Crystal; Space group; Method; Fermi-level DOS projected onto Ca 3d orbitals (per eV per Ca atom); Fermi-level DOS projected onto Pd 4d orbitals (per eV per Pd atom); Fermi-level DOS projected onto Al 3p orbitals (per eV per Al atom)
CaPd3Al2; P6/mmm; r2SCAN meta-GGA; 0.14; 0.11; 0.31